DFT results

With PBEsol, we obtain for WMoIrAl in Pmmm (remark: without LO-TO splitting) a highest zone-center phonon of 347 cm⁻¹.
With HSE06, we obtain for LaTi2PdAu in I4mm (remark: without LO-TO splitting) a highest zone-center phonon of 242 cm⁻¹.
Calculations on Zr3MnO in Pm-3m with PBEsol (remark: without LO-TO splitting) yield a highest zone-center phonon of 556 cm⁻¹.
With PBEsol, we obtain for HfAgZnIn in P4mm (remark: without LO-TO splitting) a highest zone-center phonon of 183 cm⁻¹.
With PBEsol, we obtain for HfNi2P2 in P-3m1 (remark: without LO-TO splitting) a highest zone-center phonon of 388 cm⁻¹.
Calculations on Ca4Zn in I4/mmm (using the Sr4Zn cell parameters) with PBEsol (remark: without LO-TO splitting) yield a highest zone-center phonon of 127 cm⁻¹.
Calculations on SrPt2B2C in I4/mmm with PBEsol (remark: without LO-TO splitting) yield a highest zone-center phonon of 1310 cm⁻¹.
With r²SCAN, we obtain for KTl2InF4 in Pm (remark: without LO-TO splitting) a highest zone-center phonon of 306 cm⁻¹.